Simulation summary

* clean Mo(110) vs. a-Si3N4 bearing 4.3 NH2/nm² and 4.3 NH/nm², initial uptake of MoCl5 after the inhibitor ethanol (100 Pa; a full layer wherever it stays), precursor at 10 Pa: transition-state theory on r²SCAN+rVV10 (no better than guessing on published processes) (remark: this method missed its lab check on sticking probabilities; first steps on ideal surfaces, not a film's selectivity; one patch of a glass that a learned potential made; the slab has a lower form; this approach missed its lab check on selectivity; uptake on Mo(110) is rough; uptake on Si3N4 is rough) log10 of the uptake rate ratio of Mo(110) to Si3N4 at 250 °C 0.0, log10 of the uptake rate ratio of Mo(110) to Si3N4 at 400 °C 0.1, log10 of the uptake rate ratio of Mo(110) to Si3N4 at 550 °C 0.5